Sn$_{4}$Se$_{3}$Te (Pm, no. 6), same cell size and shape as Ge$_{4}$Se$_{3}$Te
functional: rev-vdW-DF2
N(E) within ~0.2 eV of E$_{F}$: 0.070 states/eV per atom

InB$_{4}$NP$_{4}$ (R3m, no. 160), same cell size and shape as GaB$_{4}$NP$_{4}$
functional: r²SCAN
N(E) within ~0.2 eV of E$_{F}$: 0.222 states/eV per atom

Al4Co5 (I4/mmm), on the lattice of Fe4Co5
functional: r²SCAN
N(E) within ~0.2 eV of E$_{F}$: 0.502 states/eV per atom
Voigt–Reuss–Hill shear modulus: 108.3 GPa
Young's modulus E in the Hill approximation: 274.3 GPa
elastic tensor component C$_{11}$: 275.2 GPa
elastic tensor component C$_{12}$: 174.1 GPa
elastic tensor component C$_{13}$: 150.5 GPa

ZrTaSnS$_{6}$ (Cm, no. 8), under biaxial strain of +1% in the (001) plane
functional: LAK
N(E) within ~0.2 eV of E$_{F}$: 0.263 states/eV per atom

Hf$_{4}$Ga$_{2}$GeC (P$\bar{3}$m1, no. 164), same cell size and shape as Ti$_{4}$Ga$_{2}$GeC
functional: r²SCAN
N(E) within ~0.2 eV of E$_{F}$: 0.441 states/eV per atom

Pt$_{3}$Ag$_{5}$ (P4/mmm, no. 123)
functional: r²SCAN
remark: doubtful
N(E) within ~0.2 eV of E$_{F}$: 0.678 states/eV per atom

Sc3CoGa3Ge2 (P-62m), +1.5% uniaxial strain along [1-100]
functional: r²SCAN
N(E) within ~0.2 eV of E$_{F}$: 0.295 states/eV per atom
energy difference ΔE with respect to the unstrained lattice: 1.827 meV atom⁻¹
uniaxial normal stress (compression negative): 2.309 GPa

WAs$_{2}$ (tungsten diarsenide) (Cmc2$_{1}$, no. 36)
functional: GGA-PBEsol
N(E) within ~0.2 eV of E$_{F}$: 0.211 states/eV per atom

SbAl$_{4}$PAs$_{4}$ (Imm2, no. 44), 2 GPa
functional: mBEEF
N(E) within ~0.2 eV of E$_{F}$: 0.213 states/eV per atom

Ti$_{5}$WRu$_{4}$ (P4/mmm, no. 123), 4 GPa
functional: WC
N(E) within ~0.2 eV of E$_{F}$: 0.466 states/eV per atom

CaScAl$_{6}$ (P4/mmm, no. 123)
functional: TPSS
N(E) within ~0.2 eV of E$_{F}$: 0.349 states/eV per atom

LaCuGa3 (I4mm)
functional: r²SCAN
N(E) within ~0.2 eV of E$_{F}$: 0.298 states/eV per atom

HfVSeTe$_{3}$ (Pm, no. 6), same cell size and shape as HfNbSeTe$_{3}$
functional: HSE
N(E) within ~0.2 eV of E$_{F}$: 0.263 states/eV per atom
spin polarisation of the electronic states near the Fermi level: 36.30 %
maximum local spin moment: 1.885 μ_B

MoP$_{2}$ (molybdenum diphosphide) (Cmc2$_{1}$, no. 36), 6 GPa
functional: r²SCAN
N(E) within ~0.2 eV of E$_{F}$: 0.153 states/eV per atom

RbAg$_{3}$I$_{6}$ (Cmmm, no. 65), 3 GPa
functional: GGA-PBEsol
N(E) within ~0.2 eV of E$_{F}$: 0.485 states/eV per atom

Nb$_{2}$PtPd$_{3}$ (Pmm2, no. 25), under biaxial strain of -0.75% in the (100) plane
functional: r2SCAN-L
N(E) within ~0.2 eV of E$_{F}$: 0.625 states/eV per atom

NbO (niobium(II) oxide) (P4/nmm, no. 129)
functional: HSE
N(E) within ~0.2 eV of E$_{F}$: 0.522 states/eV per atom
Fermi-surface average of v$_{F}$: 4.898 10⁵ m/s

LaIr$_{2}$Zn$_{2}$ (I4/mmm, no. 139)
functional: r²SCAN
N(E) within ~0.2 eV of E$_{F}$: 0.405 states/eV per atom

NbRuN (P4/nmm, no. 129)
functional: HSE
N(E) within ~0.2 eV of E$_{F}$: 0.286 states/eV per atom
Voigt–Reuss–Hill shear modulus: 181.3 GPa
Young's modulus E in the Hill approximation: 456.6 GPa
elastic tensor component C$_{11}$: 582.5 GPa
elastic tensor component C$_{12}$: 276.2 GPa
elastic tensor component C$_{13}$: 160.3 GPa

MoRh$_{5}$ (Cmmm, no. 65)
functional: PBEsol+SOC
N(E) within ~0.2 eV of E$_{F}$: 0.830 states/eV per atom

CeTeF (P4/nmm)
functional: GGA-PBEsol
N(E) within ~0.2 eV of E$_{F}$: 2.780 states/eV per atom
spin polarisation of the electronic states near the Fermi level: 97.93 %
maximum local spin moment: 0.947 μ_B

Ru$_{2}$RhAl (P4/mmm, no. 123)
functional: PBEsol+SOC
N(E) within ~0.2 eV of E$_{F}$: 1.295 states/eV per atom

AsS (F-43m)
functional: PBEsol+D3(BJ)
N(E) within ~0.2 eV of E$_{F}$: 0.608 states/eV per atom
Fermi-surface average of v$_{F}$: 7.170 10⁵ m/s

SiSn (Fm-3m)
functional: GGA-PBEsol
N(E) within ~0.2 eV of E$_{F}$: 0.523 states/eV per atom
Fermi-surface average of v$_{F}$: 12.91 10⁵ m/s
ΔE relative to P3m1: 129.0 meV atom⁻¹